DFT results

| formula | symmetry | case | theory | result |
|---|---|---|---|---|
| NbTiN2 | P4/mmm | -1% biaxial strain in the (100) plane | WC | density of states within about 0.2 eV of the Fermi level 0.434 states/eV per atom; mean Fermi velocity 8.117 10⁵ m/s |
| B2 RuAl | Pm-3m | +1% biaxial strain in the (001) plane | revPBE | density of states within about 0.2 eV of the Fermi level 0.800 states/eV per atom; mean Fermi velocity 5.497 10⁵ m/s |
| hexagonal NiSe | P63/mmc | at 3 GPa | PBE+SOC | density of states within about 0.2 eV of the Fermi level 0.599 states/eV per atom; mean Fermi velocity 4.389 10⁵ m/s |
| Mo2NbCN2 | P3m1, trigonal | using the Ta2NbCN2 cell parameters | DFT-r2SCAN | density of states within about 0.2 eV of the Fermi level 0.334 states/eV per atom |